Relaxed structures from a DFT study of Mg at the coincidence interface of Rh(111) with bcc Ta(110)

They can include metastable forms and reference structures, such as a clean host or a free molecule. Learned potentials proposed many of the starting structures, and made any amorphous part.

A periodic cell (MgRh83Ta40), relaxed in r2SCAN with the first 22 atoms held:
124
Lattice="-4.0309 6.9817 0 -6.7181 -6.9817 0 -1.6862 0.5122 24.852" pbc="T T T"
Ta -6.962 -2.056 20.617
Ta -7.423 0.761 20.642
Ta -2.049 0.761 20.642
Ta -5.618 4.926 20.617
Ta -9.33 -3.496 20.652
Ta -9.821 -0.754 20.651
Ta -4.446 -0.754 20.651
Ta -10.343 2.073 20.652
Ta -4.969 2.073 20.652
Ta -7.986 3.486 20.652
Rh -5.959 -2.443 22.842
Rh -4.616 4.539 22.842
Rh -7.479 -4.71 22.873
Rh -8.701 -2.368 22.888
Rh -7.414 -0.171 22.936
Rh -8.74 2.199 22.877
Rh -3.366 2.199 22.877
Rh -6.136 2.272 22.873
Rh -7.358 4.614 22.888
Rh -6.07 6.811 22.936
Rh -10.134 -0.016 22.974
Rh -4.759 -0.016 22.974
Rh -7.064 -6.054 0.291
Rh -8.378 -3.726 0.292
Rh -5.701 -3.7 0.269
Rh -9.741 -1.396 0.297
Rh -7.085 -1.364 0.31
Rh -4.367 -1.394 0.299
Rh -1.709 -1.364 0.312
Rh -5.721 0.926 0.297
Rh -8.421 0.977 0.314
Rh -3.049 0.976 0.314
Rh -7.035 3.256 0.294
Rh -4.358 3.282 0.269
Rh -7.052 -4.487 2.478
Rh -8.403 -2.165 2.481
Rh -5.718 -2.163 2.481
Rh -3.029 -2.165 2.48
Rh -9.752 0.166 2.479
Rh -7.068 0.17 2.488
Rh -4.372 0.167 2.492
Rh -1.686 0.172 2.482
Rh -8.4 2.506 2.482
Rh -5.709 2.494 2.472
Rh -3.023 2.507 2.478
Rh -4.374 4.821 2.486
Rh -5.714 -5.266 4.671
Rh -7.061 -2.942 4.676
Rh -4.369 -2.94 4.678
Rh -8.393 -0.606 4.659
Rh -5.716 -0.615 4.672
Rh -3.032 -0.608 4.661
Rh -7.055 1.721 4.673
Rh -4.371 1.711 4.654
Rh -1.682 1.718 4.674
Rh -5.714 4.042 4.672
Rh -3.027 4.04 4.676
Rh -4.37 6.369 4.673
Rh -7.059 -6.052 6.871
Rh -8.423 -3.715 6.882
Rh -5.716 -3.727 6.866
Rh -9.738 -1.383 6.854
Rh -7.056 -1.396 6.857
Rh -4.365 -1.381 6.861
Rh -8.397 0.937 6.864
Rh -5.709 0.94 6.861
Rh -3.026 0.938 6.864
Rh -7.052 3.271 6.872
Rh -4.376 3.257 6.856
Rh -5.711 5.59 6.851
Rh -5.692 -2.198 9.034
Rh -7.04 0.131 9.033
Rh -1.656 0.137 9.03
Rh -9.739 0.183 9.048
Rh -4.371 0.178 9.047
Rh -5.751 2.489 9.049
Rh -7.082 -4.482 9.055
Rh -8.362 -2.153 9.06
Rh -3.053 -2.166 9.052
Rh -8.407 2.486 9.083
Rh -3.024 2.463 9.085
Mg -4.342 4.769 9.08
Rh -5.661 -0.693 11.235
Rh -8.389 -0.561 11.244
Rh -2.998 -0.558 11.232
Rh -7.034 -2.921 11.325
Rh -1.695 1.643 11.32
Rh -9.832 1.717 11.328
Rh -7.087 1.651 11.318
Rh -4.456 1.729 11.323
Rh -5.71 4.056 11.349
Rh -4.315 6.249 11.281
Rh -9.622 -3.011 11.396
Rh -4.282 -2.998 11.355
Ta -5.972 0.099 13.546
Ta -7.831 -4.124 13.554
Ta -5.453 -2.726 13.562
Ta -8.375 -1.405 13.568
Ta -2.992 -1.408 13.56
Ta -11.343 0.115 13.557
Ta -8.837 1.403 13.576
Ta -3.462 1.398 13.569
Ta -6.486 2.845 13.552
Ta -4.118 4.254 13.568
Ta -6.339 -4.856 15.938
Ta -9.321 -3.452 15.931
Ta -6.896 -2.07 15.927
Ta -9.853 -0.661 15.919
Ta -4.477 -0.664 15.913
Ta -7.417 0.731 15.928
Ta -2.048 0.735 15.936
Ta -4.992 2.127 15.935
Ta -7.978 3.528 15.929
Ta -5.555 4.919 15.927
Ta -7.818 -4.177 18.281
Ta -5.43 -2.774 18.261
Ta -8.379 -1.376 18.273
Ta -3.006 -1.376 18.273
Ta -11.32 0.018 18.288
Ta -5.944 0.017 18.284
Ta -8.901 1.422 18.28
Ta -3.527 1.423 18.278
Ta -6.475 2.804 18.28
Ta -4.087 4.209 18.26

A periodic cell (MgRh83Ta40), relaxed in r2SCAN with the first 22 atoms held:
124
Lattice="-4.0309 6.9817 0 -6.7181 -6.9817 0 -1.6862 0.5122 24.852" pbc="T T T"
Ta -6.962 -2.056 20.617
Ta -7.423 0.761 20.642
Ta -2.049 0.761 20.642
Ta -5.618 4.926 20.617
Ta -9.33 -3.496 20.652
Ta -9.821 -0.754 20.651
Ta -4.446 -0.754 20.651
Ta -10.343 2.073 20.652
Ta -4.969 2.073 20.652
Ta -7.986 3.486 20.652
Rh -5.959 -2.443 22.842
Rh -4.616 4.539 22.842
Rh -7.479 -4.71 22.873
Rh -8.701 -2.368 22.888
Rh -7.414 -0.171 22.936
Rh -8.74 2.199 22.877
Rh -3.366 2.199 22.877
Rh -6.136 2.272 22.873
Rh -7.358 4.614 22.888
Rh -6.07 6.811 22.936
Rh -10.134 -0.016 22.974
Rh -4.759 -0.016 22.974
Rh -7.068 -6.044 0.293
Rh -8.382 -3.715 0.293
Rh -5.706 -3.689 0.269
Rh -9.745 -1.386 0.296
Rh -7.088 -1.354 0.309
Rh -4.369 -1.385 0.297
Rh -1.713 -1.356 0.316
Rh -5.725 0.938 0.293
Rh -8.426 0.987 0.311
Rh -3.053 0.987 0.313
Rh -7.038 3.267 0.293
Rh -4.363 3.293 0.27
Rh -7.059 -4.468 2.48
Rh -8.407 -2.145 2.48
Rh -5.726 -2.142 2.481
Rh -3.04 -2.146 2.487
Rh -9.756 0.186 2.478
Rh -7.072 0.189 2.483
Rh -4.384 0.186 2.482
Rh -1.699 0.19 2.48
Rh -8.406 2.521 2.476
Rh -5.715 2.512 2.476
Rh -3.033 2.523 2.476
Rh -4.379 4.841 2.492
Rh -5.723 -5.239 4.664
Rh -7.069 -2.917 4.676
Rh -4.373 -2.911 4.662
Rh -8.41 -0.588 4.672
Rh -5.725 -0.589 4.674
Rh -3.034 -0.582 4.673
Rh -7.066 1.741 4.67
Rh -4.378 1.743 4.67
Rh -1.691 1.744 4.667
Rh -5.726 4.063 4.676
Rh -3.045 4.07 4.66
Rh -4.381 6.391 4.661
Rh -7.07 -6.009 6.849
Rh -5.725 -3.694 6.85
Rh -8.417 -3.688 6.863
Rh -9.754 -1.359 6.863
Rh -7.066 -1.376 6.872
Rh -4.375 -1.357 6.86
Rh -8.422 0.972 6.869
Rh -5.725 0.972 6.862
Rh -3.024 0.977 6.866
Rh -7.079 3.296 6.862
Rh -4.379 3.293 6.863
Rh -5.716 5.616 6.862
Rh -5.705 -2.152 9.032
Rh -8.413 -2.098 9.046
Rh -3.043 -2.124 9.05
Rh -9.765 0.216 9.044
Rh -7.054 0.182 9.039
Rh -4.39 0.218 9.045
Rh -1.692 0.171 9.034
Rh -4.358 4.826 9.035
Mg -7.108 -4.439 9.122
Rh -8.398 2.523 9.064
Rh -5.753 2.542 9.06
Rh -3.091 2.505 9.079
Rh -5.703 -0.627 11.211
Rh -4.364 6.361 11.203
Rh -9.683 -2.927 11.297
Rh -4.337 -2.932 11.304
Rh -8.423 -0.484 11.273
Rh -3.058 -0.502 11.258
Rh -7.137 1.706 11.318
Rh -5.746 4.124 11.326
Rh -7.086 -2.824 11.385
Rh -1.784 1.69 11.366
Rh -9.88 1.798 11.406
Rh -4.493 1.79 11.38
Ta -6.453 2.8 13.548
Ta -4.103 4.219 13.539
Ta -7.791 -4.184 13.566
Ta -5.44 -2.762 13.562
Ta -8.363 -1.455 13.564
Ta -2.984 -1.454 13.551
Ta -11.336 0.058 13.557
Ta -5.968 0.062 13.552
Ta -8.83 1.366 13.594
Ta -3.457 1.365 13.595
Ta -9.318 -3.483 15.922
Ta -6.891 -2.1 15.927
Ta -9.844 -0.695 15.916
Ta -4.469 -0.695 15.913
Ta -7.406 0.697 15.94
Ta -2.036 0.698 15.931
Ta -4.986 2.095 15.945
Ta -7.971 3.494 15.921
Ta -5.548 4.881 15.92
Ta -6.327 -4.889 15.953
Ta -7.815 -4.191 18.284
Ta -5.426 -2.788 18.262
Ta -8.378 -1.394 18.273
Ta -3.002 -1.392 18.27
Ta -11.315 0.001 18.287
Ta -5.94 0 18.289
Ta -8.896 1.407 18.283
Ta -3.523 1.407 18.28
Ta -6.471 2.791 18.28
Ta -4.084 4.194 18.26

A periodic cell (MgRh83Ta40), relaxed in r2SCAN with the first 22 atoms held:
124
Lattice="-4.0309 6.9817 0 -6.7181 -6.9817 0 -1.6862 0.5122 24.852" pbc="T T T"
Ta -6.962 -2.056 20.617
Ta -7.423 0.761 20.642
Ta -2.049 0.761 20.642
Ta -5.618 4.926 20.617
Ta -9.33 -3.496 20.652
Ta -9.821 -0.754 20.651
Ta -4.446 -0.754 20.651
Ta -10.343 2.073 20.652
Ta -4.969 2.073 20.652
Ta -7.986 3.486 20.652
Rh -5.959 -2.443 22.842
Rh -4.616 4.539 22.842
Rh -7.479 -4.71 22.873
Rh -8.701 -2.368 22.888
Rh -7.414 -0.171 22.936
Rh -8.74 2.199 22.877
Rh -3.366 2.199 22.877
Rh -6.136 2.272 22.873
Rh -7.358 4.614 22.888
Rh -6.07 6.811 22.936
Rh -10.134 -0.016 22.974
Rh -4.759 -0.016 22.974
Rh -7.062 -6.045 0.292
Rh -8.375 -3.716 0.294
Rh -5.699 -3.691 0.267
Rh -9.738 -1.387 0.297
Rh -7.083 -1.355 0.311
Rh -4.364 -1.386 0.296
Rh -1.708 -1.354 0.313
Rh -5.718 0.937 0.293
Rh -8.419 0.986 0.311
Rh -3.044 0.984 0.317
Rh -7.031 3.265 0.293
Rh -4.356 3.291 0.268
Rh -7.046 -4.468 2.474
Rh -8.399 -2.146 2.487
Rh -5.714 -2.147 2.479
Rh -3.025 -2.148 2.483
Rh -9.744 0.183 2.479
Rh -7.063 0.189 2.482
Rh -4.376 0.181 2.485
Rh -1.684 0.19 2.492
Rh -8.395 2.521 2.48
Rh -5.705 2.513 2.477
Rh -3.022 2.522 2.476
Rh -4.371 4.837 2.479
Rh -5.708 -5.242 4.67
Rh -7.054 -2.919 4.673
Rh -4.367 -2.919 4.677
Rh -8.396 -0.59 4.674
Rh -5.701 -0.583 4.657
Rh -3.023 -0.59 4.673
Rh -7.051 1.738 4.672
Rh -4.364 1.744 4.67
Rh -1.678 1.735 4.658
Rh -5.71 4.063 4.676
Rh -3.022 4.065 4.673
Rh -4.372 6.396 4.657
Rh -7.043 -1.364 6.85
Rh -7.052 -6.014 6.859
Rh -8.402 -3.689 6.858
Rh -5.721 -3.697 6.874
Rh -9.737 -1.362 6.853
Rh -4.362 -1.36 6.856
Rh -8.394 0.954 6.874
Rh -5.705 0.968 6.861
Rh -3.014 0.964 6.864
Rh -7.057 3.292 6.87
Rh -4.355 3.288 6.868
Rh -5.698 5.623 6.858
Rh -7.071 -4.447 9.049
Rh -5.659 -2.159 9.032
Rh -9.736 0.219 9.047
Rh -7.017 0.191 9.034
Rh -4.372 0.193 9.046
Rh -1.64 0.181 9.035
Rh -4.378 4.806 9.033
Mg -8.393 -2.116 9.101
Rh -3.014 -2.114 9.055
Rh -8.41 2.512 9.082
Rh -5.725 2.544 9.057
Rh -3.047 2.5 9.075
Rh -5.663 -0.64 11.208
Rh -4.293 6.338 11.2
Rh -4.292 -2.926 11.329
Rh -8.376 -0.462 11.323
Rh -2.997 -0.49 11.267
Rh -7.098 1.721 11.301
Rh -1.72 1.725 11.289
Rh -5.708 4.128 11.346
Rh -9.666 -2.927 11.366
Rh -7.049 -2.849 11.375
Rh -9.836 1.794 11.365
Rh -4.464 1.783 11.355
Ta -11.377 0.042 13.538
Ta -6 0.045 13.546
Ta -6.488 2.792 13.55
Ta -7.828 -4.206 13.562
Ta -5.468 -2.784 13.561
Ta -8.387 -1.484 13.576
Ta -3.02 -1.465 13.556
Ta -8.856 1.346 13.59
Ta -3.485 1.354 13.583
Ta -4.132 4.204 13.565
Ta -6.349 -4.899 15.948
Ta -9.336 -3.494 15.925
Ta -6.906 -2.112 15.931
Ta -9.872 -0.708 15.916
Ta -4.494 -0.703 15.915
Ta -7.429 0.687 15.931
Ta -2.056 0.688 15.928
Ta -5.009 2.088 15.942
Ta -7.992 3.487 15.92
Ta -5.574 4.872 15.931
Ta -7.825 -4.196 18.283
Ta -5.436 -2.794 18.261
Ta -8.387 -1.398 18.273
Ta -3.013 -1.397 18.271
Ta -11.326 -0.004 18.288
Ta -5.951 -0.004 18.288
Ta -8.908 1.4 18.281
Ta -3.533 1.403 18.279
Ta -6.483 2.784 18.28
Ta -4.094 4.189 18.261

A periodic cell (MgRh83Ta40), relaxed in r2SCAN with the first 22 atoms held:
124
Lattice="-4.0309 6.9817 0 -6.7181 -6.9817 0 -1.6862 0.5122 24.852" pbc="T T T"
Ta -6.962 -2.056 20.617
Ta -7.423 0.761 20.642
Ta -2.049 0.761 20.642
Ta -5.618 4.926 20.617
Ta -9.33 -3.496 20.652
Ta -9.821 -0.754 20.651
Ta -4.446 -0.754 20.651
Ta -10.343 2.073 20.652
Ta -4.969 2.073 20.652
Ta -7.986 3.486 20.652
Rh -5.959 -2.443 22.842
Rh -4.616 4.539 22.842
Rh -7.479 -4.71 22.873
Rh -8.701 -2.368 22.888
Rh -7.414 -0.171 22.936
Rh -8.74 2.199 22.877
Rh -3.366 2.199 22.877
Rh -6.136 2.272 22.873
Rh -7.358 4.614 22.888
Rh -6.07 6.811 22.936
Rh -10.134 -0.016 22.974
Rh -4.759 -0.016 22.974
Rh -7.057 -6.046 0.295
Rh -8.371 -3.72 0.298
Rh -5.695 -3.694 0.268
Rh -9.735 -1.39 0.297
Rh -7.078 -1.358 0.312
Rh -4.359 -1.39 0.296
Rh -1.702 -1.358 0.312
Rh -5.713 0.934 0.293
Rh -8.413 0.984 0.314
Rh -3.039 0.984 0.314
Rh -7.026 3.264 0.292
Rh -4.35 3.289 0.268
Rh -7.036 -4.474 2.486
Rh -8.391 -2.152 2.48
Rh -3.016 -2.152 2.485
Rh -5.703 -2.148 2.479
Rh -9.738 0.176 2.479
Rh -7.052 0.183 2.487
Rh -4.363 0.175 2.48
Rh -1.677 0.181 2.483
Rh -8.384 2.517 2.478
Rh -5.697 2.507 2.474
Rh -3.015 2.515 2.485
Rh -4.362 4.834 2.485
Rh -5.703 -5.246 4.658
Rh -7.042 -2.932 4.66
Rh -4.354 -2.924 4.679
Rh -8.381 -0.596 4.67
Rh -5.697 -0.597 4.673
Rh -3.011 -0.597 4.676
Rh -7.038 1.733 4.67
Rh -4.344 1.74 4.654
Rh -1.666 1.731 4.672
Rh -5.699 4.055 4.677
Rh -3.007 4.061 4.678
Rh -4.352 6.385 4.677
Rh -5.685 0.963 6.848
Rh -7.031 -6.014 6.859
Rh -8.383 -3.698 6.871
Rh -5.697 -3.706 6.866
Rh -9.705 -1.364 6.87
Rh -7.034 -1.377 6.853
Rh -4.358 -1.368 6.877
Rh -8.379 0.96 6.851
Rh -3.005 0.958 6.859
Rh -7.044 3.272 6.882
Rh -4.349 3.274 6.866
Rh -5.687 5.606 6.864
Rh -5.668 -2.179 9.038
Rh -9.748 0.187 9.048
Rh -1.625 0.163 9.033
Rh -4.321 4.818 9.038
Rh -7.053 -4.449 9.052
Rh -8.381 -2.131 9.058
Rh -3.002 -2.133 9.062
Mg -6.996 0.177 9.057
Rh -4.305 0.195 9.055
Rh -8.398 2.504 9.075
Rh -5.703 2.541 9.05
Rh -3.022 2.494 9.079
Rh -10.978 -0.675 11.241
Rh -7.023 -2.877 11.317
Rh -5.581 -0.686 11.277
Rh -8.312 -0.52 11.295
Rh -2.942 -0.532 11.265
Rh -7.049 1.678 11.327
Rh -4.434 1.746 11.324
Rh -1.686 1.682 11.303
Rh -9.79 1.753 11.323
Rh -5.68 4.09 11.329
Rh -9.631 -2.967 11.353
Rh -4.246 -2.97 11.352
Ta -7.851 -4.168 13.546
Ta -11.405 0.06 13.547
Ta -5.492 -2.763 13.554
Ta -8.438 -1.451 13.568
Ta -3.053 -1.44 13.566
Ta -6.047 0.068 13.557
Ta -8.886 1.371 13.588
Ta -3.502 1.37 13.576
Ta -6.528 2.825 13.558
Ta -4.155 4.212 13.556
Ta -6.369 -4.881 15.943
Ta -9.349 -3.477 15.919
Ta -6.923 -2.095 15.924
Ta -9.89 -0.689 15.924
Ta -4.514 -0.685 15.917
Ta -7.452 0.705 15.935
Ta -2.075 0.706 15.928
Ta -5.024 2.103 15.936
Ta -8.011 3.506 15.925
Ta -5.583 4.887 15.924
Ta -7.833 -4.189 18.279
Ta -5.445 -2.785 18.261
Ta -8.393 -1.39 18.274
Ta -3.02 -1.389 18.272
Ta -11.335 0.004 18.287
Ta -5.958 0.005 18.287
Ta -8.916 1.41 18.282
Ta -3.541 1.411 18.278
Ta -6.489 2.792 18.28
Ta -4.101 4.196 18.259

A periodic cell (MgRh83Ta40), relaxed in r2SCAN with the first 22 atoms held:
124
Lattice="-4.0309 6.9817 0 -6.7181 -6.9817 0 -1.6862 0.5122 24.852" pbc="T T T"
Ta -6.962 -2.056 20.617
Ta -7.423 0.761 20.642
Ta -2.049 0.761 20.642
Ta -5.618 4.926 20.617
Ta -9.33 -3.496 20.652
Ta -9.821 -0.754 20.651
Ta -4.446 -0.754 20.651
Ta -10.343 2.073 20.652
Ta -4.969 2.073 20.652
Ta -7.986 3.486 20.652
Rh -5.959 -2.443 22.842
Rh -4.616 4.539 22.842
Rh -7.479 -4.71 22.873
Rh -8.701 -2.368 22.888
Rh -7.414 -0.171 22.936
Rh -8.74 2.199 22.877
Rh -3.366 2.199 22.877
Rh -6.136 2.272 22.873
Rh -7.358 4.614 22.888
Rh -6.07 6.811 22.936
Rh -10.134 -0.016 22.974
Rh -4.759 -0.016 22.974
Rh -7.072 -6.054 0.292
Rh -8.386 -3.725 0.293
Rh -5.709 -3.698 0.267
Rh -9.747 -1.395 0.296
Rh -7.091 -1.364 0.31
Rh -4.373 -1.396 0.299
Rh -1.718 -1.365 0.309
Rh -5.729 0.928 0.293
Rh -8.429 0.977 0.314
Rh -3.055 0.977 0.314
Rh -7.042 3.258 0.294
Rh -4.365 3.283 0.269
Rh -7.063 -4.488 2.473
Rh -8.416 -2.161 2.481
Rh -5.732 -2.161 2.485
Rh -3.037 -2.16 2.491
Rh -9.763 0.166 2.482
Rh -7.077 0.174 2.485
Rh -4.389 0.166 2.478
Rh -1.7 0.174 2.48
Rh -8.411 2.505 2.477
Rh -5.72 2.494 2.473
Rh -3.037 2.506 2.482
Rh -4.383 4.822 2.479
Rh -5.732 -5.263 4.668
Rh -7.067 -2.933 4.659
Rh -4.388 -2.941 4.675
Rh -8.418 -0.612 4.675
Rh -5.729 -0.606 4.674
Rh -3.044 -0.616 4.66
Rh -7.072 1.72 4.672
Rh -4.386 1.72 4.665
Rh -1.698 1.719 4.668
Rh -5.737 4.045 4.662
Rh -3.043 4.042 4.674
Rh -4.386 6.371 4.673
Rh -3.048 0.941 6.848
Rh -7.091 -6.038 6.871
Rh -8.423 -3.713 6.852
Rh -5.738 -3.724 6.857
Rh -9.763 -1.398 6.876
Rh -7.069 -1.392 6.861
Rh -4.381 -1.386 6.864
Rh -8.422 0.941 6.861
Rh -5.724 0.953 6.867
Rh -7.082 3.274 6.863
Rh -4.39 3.259 6.855
Rh -5.73 5.588 6.861
Rh -7.074 -4.47 9.043
Rh -5.723 -2.207 9.031
Rh -1.68 0.136 9.034
Rh -7.06 0.154 9.037
Rh -4.424 0.161 9.043
Rh -4.368 4.783 9.029
Rh -8.41 -2.141 9.051
Rh -3.037 -2.146 9.057
Rh -9.786 0.171 9.053
Rh -8.442 2.478 9.078
Rh -5.794 2.497 9.053
Mg -3.062 2.459 9.131
Rh -5.729 -0.696 11.229
Rh -8.437 -0.546 11.248
Rh -3.068 -0.521 11.236
Rh -4.371 6.289 11.245
Rh -4.312 -2.985 11.328
Rh -7.095 -2.928 11.309
Rh -7.132 1.655 11.321
Rh -5.726 4.069 11.303
Rh -1.729 1.643 11.37
Rh -9.869 1.716 11.357
Rh -4.533 1.707 11.402
Rh -2.971 3.995 11.389
Ta -5.437 -2.714 13.548
Ta -2.97 -1.409 13.546
Ta -5.942 0.109 13.548
Ta -6.456 2.85 13.547
Ta -7.786 -4.125 13.574
Ta -8.346 -1.409 13.561
Ta -11.321 0.115 13.565
Ta -8.815 1.409 13.582
Ta -3.429 1.418 13.592
Ta -4.105 4.272 13.577
Ta -6.315 -4.854 15.946
Ta -9.306 -3.45 15.938
Ta -6.881 -2.065 15.924
Ta -9.834 -0.662 15.919
Ta -4.457 -0.661 15.906
Ta -7.4 0.732 15.931
Ta -2.026 0.734 15.939
Ta -4.977 2.13 15.938
Ta -7.962 3.53 15.922
Ta -5.545 4.918 15.929
Ta -7.81 -4.176 18.285
Ta -5.422 -2.772 18.258
Ta -8.371 -1.376 18.273
Ta -2.998 -1.375 18.271
Ta -11.31 0.017 18.29
Ta -5.936 0.017 18.284
Ta -8.891 1.423 18.28
Ta -3.52 1.424 18.282
Ta -6.467 2.807 18.28
Ta -4.081 4.21 18.264

A periodic cell (MgRh83Ta40), relaxed in r2SCAN with the first 22 atoms held:
124
Lattice="-4.0309 6.9817 0 -6.7181 -6.9817 0 -1.6862 0.5122 24.852" pbc="T T T"
Ta -6.962 -2.056 20.617
Ta -7.423 0.761 20.642
Ta -2.049 0.761 20.642
Ta -5.618 4.926 20.617
Ta -9.33 -3.496 20.652
Ta -9.821 -0.754 20.651
Ta -4.446 -0.754 20.651
Ta -10.343 2.073 20.652
Ta -4.969 2.073 20.652
Ta -7.986 3.486 20.652
Rh -5.959 -2.443 22.842
Rh -4.616 4.539 22.842
Rh -7.479 -4.71 22.873
Rh -8.701 -2.368 22.888
Rh -7.414 -0.171 22.936
Rh -8.74 2.199 22.877
Rh -3.366 2.199 22.877
Rh -6.136 2.272 22.873
Rh -7.358 4.614 22.888
Rh -6.07 6.811 22.936
Rh -10.134 -0.016 22.974
Rh -4.759 -0.016 22.974
Rh -7.07 -6.045 0.292
Rh -8.383 -3.717 0.294
Rh -5.709 -3.692 0.272
Rh -9.746 -1.389 0.298
Rh -7.092 -1.356 0.311
Rh -4.371 -1.388 0.297
Rh -1.715 -1.357 0.31
Rh -5.726 0.936 0.293
Rh -8.43 0.986 0.315
Rh -3.054 0.985 0.313
Rh -7.04 3.263 0.293
Rh -4.364 3.29 0.268
Rh -7.065 -4.473 2.48
Rh -8.414 -2.148 2.485
Rh -5.729 -2.146 2.479
Rh -3.037 -2.148 2.481
Rh -9.762 0.179 2.481
Rh -7.076 0.185 2.48
Rh -4.386 0.18 2.485
Rh -1.7 0.184 2.48
Rh -8.408 2.521 2.489
Rh -5.715 2.509 2.474
Rh -3.037 2.52 2.479
Rh -4.384 4.835 2.484
Rh -5.73 -5.246 4.669
Rh -7.072 -2.917 4.678
Rh -4.386 -2.928 4.666
Rh -8.415 -0.591 4.674
Rh -5.727 -0.591 4.668
Rh -3.041 -0.593 4.669
Rh -7.077 1.741 4.655
Rh -4.385 1.737 4.67
Rh -1.688 1.743 4.657
Rh -5.729 4.06 4.678
Rh -3.042 4.059 4.681
Rh -4.387 6.388 4.673
Rh -5.736 0.964 6.849
Rh -3.034 0.962 6.846
Rh -7.078 -6.016 6.856
Rh -8.424 -3.695 6.871
Rh -5.73 -3.706 6.87
Rh -9.756 -1.364 6.865
Rh -7.057 -1.363 6.866
Rh -4.385 -1.364 6.853
Rh -8.412 0.97 6.858
Rh -7.083 3.288 6.869
Rh -4.393 3.264 6.88
Rh -5.734 5.615 6.871
Rh -5.726 -2.175 9.031
Rh -3.039 -2.116 9.045
Rh -7.085 0.169 9.036
Rh -1.647 0.178 9.034
Rh -4.371 4.814 9.039
Rh -7.108 -4.459 9.055
Rh -8.405 -2.111 9.054
Rh -9.77 0.21 9.052
Mg -4.392 0.227 9.075
Rh -8.427 2.515 9.081
Rh -5.764 2.548 9.056
Rh -3.053 2.527 9.081
Rh -4.368 6.331 11.227
Rh -7.091 -2.869 11.323
Rh -4.324 -2.922 11.297
Rh -5.715 -0.647 11.256
Rh -8.431 -0.499 11.27
Rh -3.071 -0.498 11.288
Rh -7.12 1.696 11.308
Rh -1.776 1.689 11.314
Rh -5.749 4.122 11.332
Rh -2.979 4.055 11.311
Rh -9.874 1.773 11.366
Rh -4.499 1.8 11.419
Ta -7.794 -4.176 13.538
Ta -5.44 -2.753 13.547
Ta -4.105 4.226 13.55
Ta -2.972 -1.453 13.558
Ta -8.359 -1.445 13.556
Ta -11.329 0.068 13.559
Ta -5.956 0.07 13.572
Ta -8.833 1.378 13.584
Ta -3.45 1.37 13.61
Ta -6.459 2.8 13.554
Ta -6.329 -4.881 15.942
Ta -9.312 -3.48 15.915
Ta -6.887 -2.096 15.919
Ta -9.841 -0.692 15.915
Ta -4.464 -0.693 15.918
Ta -7.412 0.705 15.932
Ta -2.03 0.705 15.935
Ta -7.971 3.502 15.919
Ta -5.543 4.887 15.926
Ta -4.987 2.102 15.95
Ta -7.814 -4.187 18.279
Ta -5.427 -2.785 18.259
Ta -8.376 -1.39 18.269
Ta -3.001 -1.39 18.273
Ta -11.313 0.004 18.288
Ta -5.94 0.004 18.288
Ta -8.898 1.41 18.281
Ta -3.522 1.41 18.282
Ta -6.472 2.794 18.282
Ta -4.081 4.196 18.26
